Simulation summary

MgZn7O8 (space group P3m1, no. 156), neutral Zn vacancy (site 6 of 7), 48-atom host supercell, chemical potentials taken from the elemental phases; SevenNet-l3i5 (machine-learned potential); defect formation energy 4.9 eV
Si-I, (001) surface, hydrogen-terminated film, 6.8 Å thick; r²SCAN; electron affinity 3.5 eV
HfZrN2 (space group P2/m); GGA-PBEsol; mean distance from Zr to its 6 nearest neighbours 2.286 Å
Bi4Se5S (space group Pm, no. 6); PET-OMat-S+D3(BJ) (machine-learned potential); energy of mixing from Bi2S3 and Bi2Se3 in the R-3m structure 5.966 meV/atom